DFT results

Within r²SCAN+rVV10, a N-on-O substitution (N(O)) (5-fold site) in AuCoNa2O4 (space group #38) (1-in-16 replacement) (remark: not the ground state; doubtful) is found to have a calculated largest gap near EF of 0.560 eV.
A Cl-on-N substitution (Cl(N)) (site 2 of 2) in iridium pernitride (space group #14) (1-in-32 replacement) was studied in HSE, where its calculated largest gap near EF equals 0.643 eV and its calculated energy gap between occupied and unoccupied states equals 0.643 eV.